## HfO2(-111) (monoclinic, fluorinated, F coverage 18.3 nm⁻²), C atom (bonded to H, C and 2 Co) of intact adsorbed dicobalt hexacarbonyl tert-butylacetylene, coverage = 0.76/nm2
HSE06 ΔSCF on r2SCAN+rVV10 geometries results
remark: its lab check passed, but had no case like this; the surface is metastable, as it has a lower form; a bond of the surface opens; less sure, as electrons probably drifted into a level that the hole pulls down
C 1s BE (vs. E_vac of the adsorbate-free surface, one-point calibration to experiment): 290.23 eV

## clean α-Al2O3(0001) slab, C atom (bonded to 2 H and 2 F) of intact adsorbed CH2F2, coverage = 0.73/nm2
PBEsol ΔSCF on r2SCAN+rVV10 geometries results
remark: its lab check passed, but had no case like this; less sure, as electrons probably drifted into a level that the hole pulls down
C 1s BE (vs. E_vac of the adsorbate-free surface, one-point calibration to experiment): 295.39 eV

## amorphous SiO2 with 4.1 OH per nm², C atom (in a molecule with no bond to the surface; bonded to 3 H and Si; one of 3 alike) of intact adsorbed SiMe3F, coverage 0.69 per nm²
HSE06 ΔSCF on r2SCAN+rVV10 geometries results
remark: its lab check passed, but had no case like this; one small patch, and a learned potential made the glass; the surface is metastable, as it has a lower form
C 1s BE (vs. E_vac of the adsorbate-free surface, one-point calibration to experiment): 289.35 eV

## bare (0001) β-Si3N4, C atom (in C8H19N2Si; bonded to N and 3 C; one of 2 alike) of reacted SiH2(NHtBu)2 (split into C8H19N2Si (on N and Si), H (on Si) and 2 × H (on N)), coverage = 0.67/nm2
HSE06 ΔSCF on r2SCAN+rVV10 geometries results
remark: its lab check passed, but had no case like this; the surface is metastable, as it has a lower form; other products may be lower
C 1s BE (vs. E_vac of the adsorbate-free surface, one-point calibration to experiment): 291.57 eV